With DFT (r2SCAN), we obtain for an O atom (bonded to 2 In, 1 Ga and 1 Zn at 2.02 to 2.22 Å) in amorphous phase of In-Ga-Zn-O with 2:1:1 cation stoichiometry (pristine, quenched model 4) (remark: such values missed their lab check; a learned potential made the glass) a NQCC C_Q for ¹⁷O of -1.19 MHz and a quadrupole asymmetry parameter η of 0.87.

With PBE0-D3(BJ)//ωB97X-D3(BJ), we obtain for the gas-phase dissociative electron attachment e⁻ + Co(EtCp)H → Co(EtCp) + H⁻ (remark: not checked against measurements) a minimum energy thermochemically required for the reaction at 0 K of 2.42 eV.